formula & space group & case & functional & remark & result \\
\hline
uncovered (110) face of tungsten & - & surface W atom (bonded to 10 W, and to 3 C of the adsorbate; 0.1 Å above the adsorbate-free surface's top heavy atom) beside intact adsorbed Mo(C6H6)2, coverage 0.88 × 10¹⁴ cm⁻² & PBEsol ΔSCF on r²SCAN+rVV10 geometries & its lab check passed, but had no case like this; partly dissociated, with a bond stretched by over 18% & W 4f7/2 core-level binding energy relative to E$_{F}$ (calibrated against one experimental peak) 31.28 eV; ΔBE(W 4f7/2) vs. the substrate peak -0.11 eV \\
monoclinic O$_{2}$Zr & #14 & ($\mathrm{Ge_{Zr}}$–$\mathrm{Al_{Zr}}$) defect complex, charge -3, atom: Ge with 3 O at 1.97 to 2.02 Å, part of the defect & r²SCAN ΔSCF & such values missed their lab check & Ge 2p core-level binding energy shift relative to substitutional Ge on the Zr site in charge state 0 -2.16 eV; initial-state contribution to the Ge 2p core-level shift relative to substitutional Ge on the Zr site in charge state 0 -2.21 eV; Ge 2p XPS shift due to final-state effects (referenced to germanium substituting for zirconium in the 0 charge state) 0.05 eV \\
MgO & Fm-3m & Co on Mg's site, charge +2, spin 1/2, about D3d symmetry, nucleus: O with 6 Mg at 2.09 to 2.12 Å, 3.62 Å from the atom with the most spin, mean of 6 alike & PBEsol on HSE06 geometries & a mean over unlike nuclei or directions; another electronic state than HSE06's & isotropic hyperfine interaction with the oxygen-17 nucleus -0.86 MHz; electron–nuclear dipolar coupling constant T for ¹⁷O (A∥ = A$_{iso}$ + 2T) -1.19 MHz; ¹⁷O quadrupolar coupling constant C$_{Q}$ -0.13 MHz; ∫(ρ↑ − ρ↓) dV over the atom's Voronoi cell 0.008 electrons \\
gaseous Nb(N(CH3)2)4(OOH) & - & - & ωB97X-D3(BJ) & - & magnitude of the dipole moment 2.49 D \\